First-principles data

Q: What does PBEsol give for the band of the Hf-O stretch of O bonded to Hf and Si (mixed with the motion of the slab's own bonds; Si-O stretch of O bonded to Hf and Si; one mode per cell) at the reacting site before the step O-H* + O-HfCl3* → (O)2HfCl2* + HCl (earlier: HfCl4 binds at O-H and loses Cl as HCl) on fully passivated Si(100)-2×1 with one OH on each dimer atom along one side of the row and one H on each along the other (1.2 nm² cell) (remark: not checked against measurements; rough, from few k-points)?
A: The per-cell infrared absorption intensity summed over x and y in the surface plane is 43 km/mol.

Q: What does HSE06 give for K_Al in aluminum nitride (net spin 0 μB at charge 0 and 1 μB at charge -1) (remark: the spin is unsure; may be a broken-symmetry spin state; the carrier changes its orbital on the way; from an extrapolated curve; such barriers missed their lab check, and real ones can be far lower)?
A: The classical hole capture barrier at charge -1 from the configuration coordinate diagram is 0.24 eV.

Q: What does DLPNO-CCSD(T)/CBS//B3LYP-D4 plus ωB97M-V/SMD solvation give for Si-F acid hydrolysis of Si(SiH3)3-F with H3O⁺ (halogen-etched Si cluster model, aqueous) (2 further explicit waters, etchant at 1 mol/L, direct path with no adduct) (remark: this method missed its lab check; probably too high, as the hydronium must stay beside the bond)?
A: The Gibbs free energy barrier at 25 °C (largest rise from the reactants or any preceding minimum) is 89.3 kJ mol⁻¹ and the per-bond log10 TST rate (rate in s⁻¹) for 1 M etchant at T = 25 °C is -2.8.

Task: estimate the r2SCAN on HSE06 geometries result for Ga_C in cubic diamond (carbon) (charge 0, spin 1/2, about C3v symmetry, nucleus: Ga with 4 C at 1.78 to 1.86 Å, part of the defect, 1.86 Å from the atom with the most spin) (remark: the isotropic part lacks core polarization; in a test radical the isotropic part was over 25% off the all-electron value).
Answer: isotropic hf interaction constant a of ⁶⁹Ga -109 MHz and dipolar hyperfine coupling T(⁶⁹Ga) (A∥ = A_iso + 2T) 63.9 MHz

Task: estimate the HSE06 on r2SCAN geometries result for an O atom (of a hydroxyl; neighbours Zn at 1.91 Å (which has 4 O), Zn at 1.96 Å (4 O); H at 0.984 Å; 0.98 Å from the defect) at interstitial H (charge +1; as a hydroxyl; nearest metals Zn at 2.3 Å, Zn at 2.4 Å, Ga at 2.5 Å, Zn at 2.8 Å and Zn at 3.0 Å) in a-GaZnO (Ga:Zn = 1:2) (remark: such values missed their lab check; a learned potential made the glass).
Answer: C_Q(¹⁷O) 7.07 MHz and quadrupolar asymmetry 0.34

Q: What does optB88-vdW//rev-vdW-DF2 give for the elementary step H2O(ads) + Cl(ads) → HCl(ads) + OH(ads) on θ-CuAl2(101) (Al/Cu termination) (remark: the same calculation in rev-vdW-DF2 missed its lab check; the top lies below the separated reactants or products)?
A: The activation energy E_a (reference: reactants adsorbed separately) is 0.55 eV.

Q: What does harmonic transition-state theory on r2SCAN+rVV10//rev-vdW-DF2 give for SiH2I2(ads) → SiH2I(ads) + I(ads) on Mo3Si(110) (Si termination, Si precoverage 8.9 nm⁻²) (1.35 nm² cell) (remark: the same calculation in rev-vdW-DF2 missed its lab check on clean surfaces' barriers; DFT didn't follow the whole path)?
A: The log10 of the forward rate constant in s⁻¹ at 200 °C is 8.6, the log10 of the forward rate constant in s⁻¹ at 300 °C is 9.1, the log10 of the forward rate constant in s⁻¹ at 400 °C is 9.5, the log10 of the reverse rate coefficient in s⁻¹ per surface site at 300 °C, for unit coverages of the reacting species is -1.0 and the reactive sticking coefficient at 300 °C (log10) is -2.3.

Q: What does r2SCAN give for the (V_O–Ge_Si) defect complex in alpha-quartz silica (in its lowest form at each charge) (remark: not checked against measurements)?
A: The defect relaxation volume for q = 0 is -6.7 Å^3, the slope of the defect formation energy versus biaxial strain in the (001) plane (tensile positive) for charge state 0 is 28 meV/%, the rate of change of the formation energy with uniaxial-stress tensile strain along [100], q = 0, lowest value over orientations is 2 meV/% and the highest slope of formation energy vs. tensile strain among defect orientations, uniaxial stress along [100], charge 0 is 30 meV/%.

Q: What does DD-r2SCAN + one-dimensional multiphonon theory with HSE06 coupling give for the (H_i–Ta_Hf) defect complex in ordered Hf0.5Zr0.5O2 in Pc (net spin 1 μB at charge -1 and 0 μB at charge -2, in a metastable form at charge -1) (remark: a lower electronic state was found; such values missed their lab check badly, and real capture can be far faster)?
A: The electron capture cross-section σ_n at 300 K via direct multiphonon emission, defect charge q = -1 before capture is 5.9e-16 cm².

Q: What does RPBE//rev-vdW-DF2 give for the elementary step RuF5* → RuF4* + F* on NH-covered Ru(0001) with 7.9 preadsorbed NH per nm² (1.02 nm² cell) (remark: the layer rearranges into a higher form than its reference, and a lower one may exist)?
A: The activation energy from the adsorbed reactant is 0.54 eV, the transition-state energy referenced to the vapor-phase reactant is -1.53 eV and the E_TS(covered) − E_TS(clean), both relative to the gas phase is 1.03 eV.

Task: estimate the r2SCAN+rVV10 result for the band of the antisymmetric Zr-F stretch of F bonded to three Zr (mixed with the Zr-F stretch of F bonded to two Zr; one mode per cell) on fluorinated monoclinic ZrO2(-111), with 18.0 F per nm² (1.3 nm² cell) (remark: not checked against measurements).
Answer: infrared intensity per cell for polarization perpendicular to the surface 4.8 km/mol

Task: estimate the HSE06-D3(BJ)//r2SCAN+rVV10 with a CCSD(T) cluster correction result for the reaction N-SiH3* + N2H4 → N-SiH2(NHNH2)* + H2 (co-reactant's ligand exchange; following N-H* + SiH3(NiPr2) → N-SiH3* + HNiPr2; the grafted Si is bonded to one NH of the surface) on β-Si3N4(0001) with respective NH2 and NH surface densities of 6.0 and 6.0 nm⁻² (1.50 nm² cell) (remark: r2SCAN+rVV10 missed its lab check on barriers; a higher saddle may lie on the way; the saddle covers only a later part of the step).
Answer: activation energy E_a measured from the adsorbed state 1.58 eV and transition-state energy relative to the separated reactants 1.15 eV

Task: estimate the PBE0-D4//rev-vdW-DF2 result for solid Sr(C13H25N2)2 (C13H25N2 has SMILES CC(=CC(C)=NC(C)(C)C)[N-]C(C)(C)C) (molecular crystal, space group P21/c, 4 formula units per primitive cell) (remark: the same calculation in rev-vdW-DF2 missed its lab check on differences between like compounds).
Answer: static sublimation energy without vibrational contributions 119.9 kJ mol⁻¹, estimated sublimation enthalpy ΔH_sub at 298 K (static ΔE_sub − 2RT) 114.9 kJ mol⁻¹ and DFT-D4 dispersion term in the electronic sublimation energy 148.7 kJ mol⁻¹

Q: What does r2SCAN on r2SCAN+rVV10 geometries give for a C atom (in CHO2; bonded to H and 2 O) of the adsorbed product of the step OH* + HCOOH → O2CH* + H2O on hydroxylated β-Ga2O3(010) surface with 5.8 terminal and 5.8 bridging OH groups per nm² (coverage 0.73 per nm²) (remark: the product may have lower forms)?
A: The Bader charge on C in the ground state is 1.62 e.

Task: estimate the RPBE result for chlorine diffusion along the Σ9 (221)[1-10] symmetric tilt grain boundary in bcc Mo (remark: the same calculation in r2SCAN missed its lab check).
Answer: energy change on segregation from the lowest-energy site in bulk Mo (negative if energetically favourable) -2.11 eV

Q: What does r2SCAN give for a Zn atom (bonded to 4 O; 2.56 Å from the defect) at interstitial H (charge +1; as a hydroxyl; nearest metals Zn at 2.4 Å, Zn at 2.6 Å, Zn at 3.1 Å, Ga at 3.1 Å and Zn at 3.1 Å) in a-GaZnO (Ga:Zn = 1:5) (remark: such values missed their lab check; a learned potential made the glass)?
A: The C_Q (e²qQ/h) of ⁶⁷Zn is 17.2 MHz and the quadrupolar asymmetry is 0.60.

Task: estimate the RPBE on rescaled rev-vdW-DF2 geometries result for one Mo atom filling a single Si vacancy 3.3 Å beneath the Ni/Si-terminated (010) facet of NiSi (axes b < a < c) (remark: the same calculation in rev-vdW-DF2 missed its lab check on pure metals).
Answer: formation energy of substitutional Mo on the Si site (referenced to the elemental solids) 1.89 eV and E_seg (vs. equivalent site 5.0 Å deep, negative when this site is preferred) -0.92 eV

Task: estimate the r2SCAN+rVV10 on rev-vdW-DF2 geometries result for an ordered monolayer of the thiol C4H10S (R-SH → RS* + ½ H2, R = butyl) on bare Cu(110) (3.72 molecules per nm², 1 per cell) (remark: not checked against measurements).
Answer: work function of the bare surface 4.55 eV

Task: estimate the r2SCAN+rVV10//rev-vdW-DF2 result for solid C6H14S2Te (SMILES CC(C)S[Te]SC(C)C) (molecular crystal, space group P-1, 2 formula units per primitive cell) (remark: the same calculation in rev-vdW-DF2 missed its lab check on differences between like compounds; melting and decomposition are ignored).
Answer: log10 of the vapor pressure in Pa at 25 °C -0.7, log10 of the vapor pressure in Pa at 75 °C 1.7, log10 of the vapor pressure in Pa at 125 °C 3.5, log10 of the vapor pressure in Pa at 175 °C 4.9 and T_sub at a vapor pressure of 1 Torr 359 K

Task: estimate the r2SCAN+rVV10 result for the etch step *TiF + *O + HF(g) + HF(g) → *TiF-F + *O-H + HF(g) (HF splitting its H-F bond over TiF and O, with a second HF as the proton's relay) on fluorinated anatase TiO2 (001) surface bearing 4.7 terminal F/nm² (1.28 nm² cell) (remark: the saddle covers only a later part of the step).
Answer: ΔZPE of activation from the adsorbed state 0.04 eV and ΔZPE of the transition state relative to the separated reactants 0.15 eV

Task: estimate the ωB97M-V//ωB97X-D3(BJ) result for the gas-phase proton-transfer reaction SiH2IOH + H2O → SiH2(OH)2 + HI.
Answer: Eckart-barrier tunneling enhancement factor at the highest saddle point at 100 °C 1, Eckart-barrier tunneling enhancement factor at the highest saddle point at 200 °C 1, Eckart-barrier tunneling enhancement factor at the highest saddle point at 300 °C 1 and Eckart-barrier tunneling enhancement factor at the highest saddle point at 400 °C 1

Q: What does DD-PBE0 on HSE06 geometries give for the (H_i–O_N) defect complex in h-boron nitride in P6_3/mmc (at the measured lattice, charge +1, spin 1/2, about Cs symmetry, nucleus: B with 3 N at 1.43 to 1.45 Å, 2.97 Å from the atom with the most spin, mean of 2 alike)?
A: The isotropic hyperfine parameter a for ¹¹B is -3.94 MHz, the axial part b of the boron-11 hyperfine tensor (where A∥ = a + 2b) is -0.88 MHz, the nuclear quadrupole coupling constant of ¹¹B is 3.69 MHz and the site spin magnetisation (Voronoi-cell integration) is 0.008 electrons.

Task: estimate the PBEsol ΔSCF on r2SCAN+rVV10 geometries result for a Ti atom (in I3Ti; bonded to 3 I, and to 3 N of the surface) of the adsorbed product of the step N-H* + TiI4 → N-TiI3* + HI on NH-terminated TiN(111) (1 ML of NH on the sites of the next N layer) (coverage 1.08 per nm²) (remark: its lab check passed, but had no case like this; an idealized termination; its calibration, in a metal, may not carry over; the product may have lower forms; less sure for a transition metal in a compound).
Answer: Ti 2p3/2 core-level binding energy (CLBE, Fermi-level reference, aligned to one measured peak) 455.30 eV

Q: What does RPBE on r2SCAN geometries give for Ag_Nb in niobium diboride in P6/mmm (remark: not checked against measurements)?
A: The solution energy of Ag relative to bulk Ag and bulk Nb is 4.31 eV.

Task: estimate the HSE06 result for an O vacancy with added 2 H near the interface of HfO2 on GaN(0001) (0.8 Å into the amorphous HfO2 from interface 1, the Ga face, (0001), of GaN against HfO2) (remark: one site in one model; includes a wider rearrangement of the stack; this method missed its lab check).
Answer: +2/0 trap level above the GaN valence band edge 2.61 eV

Q: What does r2SCAN with half a core hole give for an O atom (of a hydroxyl; neighbours Ga at 1.95 Å (which has 4 O), Zn at 1.98 Å (4 O); H at 1.002 Å; 1.0 Å from the defect) at interstitial H (charge +1; as a hydroxyl; nearest metals Ga at 2.3 Å, Zn at 2.3 Å, Zn at 2.7 Å, Ga at 2.8 Å and In at 3.0 Å) in low-density amorphous InGaZnO4 (5.53 g/cm³) (1 eV broadening, energy scale calibrated to ZnO's measured peak) (remark: not checked against measurements; a learned potential made the glass)?
A: The X-ray absorption cross-section σ at O K-edge peak 1 of 2 is 1.26 Mb and the O K-edge XAS intensity at the top of peak 2 of 2 (as a cross section) is 1.53 Mb.

Q: What does rev-vdW-DF2 give for gaseous In(C8H7F3NO2)3 (C8H7F3NO2 has SMILES Cc1nc(C=C([O-])C(F)(F)F)oc1C) (from the crystal with space group Pbca, 8 formula units per primitive cell, hypothetical packing copied from the Al analogue)?
A: The total dipole moment is 8.69 D, the average In–O bond length is 2.167 angstrom and the average In–N bond length is 2.245 angstrom.

Task: estimate the HISS + one-dimensional multiphonon theory with HSE06 coupling result for As_Ga in CuAu-I ordered In0.5Ga0.5As in P-4m2 (net spin 0 μB at charge +2 and 1 μB at charge +1) (remark: such values missed their lab check badly, and real capture can be far faster).
Answer: electron capture cross-section σ_n at 300 K via direct multiphonon emission, defect charge q = +2 before capture 8.4e-15 cm² and σ_p (direct multiphonon, 300 K, q = +1) 1.2e-18 cm²

Q: What does r2SCAN+rVV10 give for hydroxylated α-Al2O3(1-102), with 4.1 terminal OH and 4.1 bridging OH per nm², after adsorbing 4.9 HCl per nm² (1.22 nm² cell) (remark: the starting surface has a lower form)?
A: The Q_Bader (mean) of added Cl bound to 1 Al is -0.79 e and the average Cl–Al distance for added Cl with 1 bonded Al neighbours is 2.278 angstrom.

Q: What does r2SCAN give for an additional molybdenum atom in the amorphous Y2Si2O7 matrix (charge +3, Fermi level at mid-gap, mean over cells' lowest sites) (remark: not checked against measurements; a learned potential made the glass)?
A: The heat of solution relative to bulk Mo is 2.44 eV and the solution energy relative to a free Mo atom is -3.18 eV.

Q: What does HSE06 give for Sn on Ga's site next to interstitial H in wurtzite GaN in P63mc (net spin 0 μB at charge +2 and 1 μB at charge +1, in a metastable form at charge +2) (remark: one charge is never the lowest (negative U); the pair isn't bound at some charges; from an extrapolated curve; such values missed their lab check)?
A: The reorganization energy in charge state +1, from the optimized geometry of charge state +2 is 1.83 eV.

Q: What does r2SCAN + Kubo-Greenwood on PBEsol geometries give for O atoms dispersed at random in the lattice interstices of cobalt aluminide in Pm-3m (2.8 per 100 lattice sites, begun with parallel moments, atoms at rest, averaged over directions, two spin channels in parallel) (remark: not checked against measurements; spin mixing could raise it; some moments ended antiparallel, which may not be the lowest order; the interstitials may not be on their most stable site; another site could change it twofold or more; this functional tends to overestimate metals' moments)?
A: The residual resistivity ρ_0 is 94.7 μΩ-cm and the residual resistivity per unit defect concentration is 33 μΩ cm per % of sites.